Crystal  Space group  Case  Theory  Result
B2 IrAl  Pm-3m  -  revTPSS  density of states within about 0.2 eV of the Fermi energy 0.246 states/eV per atom; avg. Fermi velocity vF 3.831 10⁵ m/s
Nb3Te2  #139  -  LDA (VWN)  density of states within about 0.2 eV of the Fermi energy 0.509 states/eV per atom
CoPtSi  #129  -  r²SCAN+rVV10  density of states within about 0.2 eV of the Fermi energy 0.693 states/eV per atom
Fe2Si  #164  biaxially strained by -0.5% in the (0001) plane  HISS  density of states within about 0.2 eV of the Fermi energy 0.198 states/eV per atom; spin polarization near the Fermi level -12.58 %; highest spin magnetic moment among all atomic sites 3.143 Bohr magnetons
Ge2Ir  #225  at the lattice parameters of IrSn2  DFT-HSE06  density of states within about 0.2 eV of the Fermi energy 0.396 states/eV per atom; avg. Fermi velocity vF 7.624 10⁵ m/s
LaNRh2Si2  #139  -  HISS  density of states within about 0.2 eV of the Fermi energy 0.234 states/eV per atom
Cd4Pt2InAl  P-6m2  on the lattice of Mg4Pt2InAl  DFT-HSE06  density of states within about 0.2 eV of the Fermi energy 0.195 states/eV per atom
AgCuSnZr  #216  at the lattice parameters of ZrRhCuSn  DFT-PBEsol  density of states within about 0.2 eV of the Fermi energy 0.464 states/eV per atom; avg. Fermi velocity vF 4.555 10⁵ m/s
ScZrAl4  F-43m  -  DFT-PBEsol  density of states within about 0.2 eV of the Fermi energy 0.399 states/eV per atom
BaCaN4  #5  -3% biaxial strain in (001), no Poisson relaxation  r²SCAN+D3(BJ)  density of states within about 0.2 eV of the Fermi energy 0.443 states/eV per atom
RhAu2Zn3  P4/mmm  on the lattice of RhNi2Zn3  HISS  density of states within about 0.2 eV of the Fermi energy 0.208 states/eV per atom
AgAu2La  #139  at the lattice parameters of LaRhAu2  DFT (LDA)  density of states within about 0.2 eV of the Fermi energy 0.648 states/eV per atom; avg. Fermi velocity vF 4.670 10⁵ m/s
InSb2Zn2  #164  -  DFT-HSE06  density of states within about 0.2 eV of the Fermi energy 0.297 states/eV per atom; isotropic shear modulus μ (Hill approximation) 12.91 GPa; aggregate Young's modulus Y (VRH) 35.29 GPa; elastic constant C11 75.95 GPa; elastic constant C12 42.35 GPa; elastic constant C13 25.42 GPa
Zn2CuAl  Cmmm  -  r²SCAN-L  density of states within about 0.2 eV of the Fermi energy 0.284 states/eV per atom; avg. Fermi velocity vF 10.25 10⁵ m/s
AgIr2Y2  #71  -  DFT-PBEsol  density of states within about 0.2 eV of the Fermi energy 0.524 states/eV per atom; isotropic shear modulus μ (Hill approximation) 38.09 GPa; aggregate Young's modulus Y (VRH) 104.0 GPa; intraband plasma frequency ωp (isotropic average) 4.061 eV; product of resistivity and electron mean free path, averaged over directions 15.71 10⁻¹⁶ Ω m²; ν_VRH 0.366
Mo5TaTi2  #139  -  DFT-r2SCAN  density of states within about 0.2 eV of the Fermi energy 1.073 states/eV per atom